At the HSE06 level, La_Hf in the a-HfO₂/a-SiO₂ stack between TiN(001) contacts with 1.7 excess O per nm² (8.7 Å from the electrode's outer plane at interface 1 (with the amorphous HfO2) and 3.5 Å from the boundary between the oxides, in the amorphous HfO2, at a site bonded to 7 O, 8.6×10¹³ per cm²) (remark: one site in one model; includes a wider rearrangement of the stack; a lone defect's would differ; a hybrid's energy for a metal is a doubtful reference; not checked against measurements) shows a ΔEf at the electrode Fermi energy (reference states: dhcp-La, hcp-Hf) of -0.25 eV.